Compound, Symmetry, System, Method, Result
FeSi₅, I4/mcm, (001) plane strained biaxially by -1%, r2SCAN, atomic volume 12.7 Å³ per atom
Au₆MnHf, C2/m, +3.6% strain applied along the [010] axis, PBEsol+DMFT, maximum long-time d-shell magnetic moment in the paramagnetic phase 3.882 μ_B; instantaneous d-shell moment (maximum over sites) 3.962 μ_B
Sn₃Sr₄O₁₀, I4/mmm, (100) plane strained biaxially by +0.8%, r2SCAN50, calculated Eg (direct) 7.360 eV
MoTiNb₂, P4/mmm, using the Nb₂WMo cell parameters, PBEsol+DMFT, maximum long-time d-shell magnetic moment in the paramagnetic phase 0.243 μ_B; instantaneous d-shell moment (maximum over sites) 1.748 μ_B; effective mass enhancement 1.156